Calculated properties

Q: What does r²SCAN give for MoMgF₆ in R3̄ (remark: doubtful: it relaxed to a cell whose proportions differ from the given one's by over 8%)?
A: The largest on-site spin moment is 1.287 μB.

Task: estimate the HSE06+D3 result for VNO₅ in P4/nmm.
Answer: calculated Eg (direct) 3.182 eV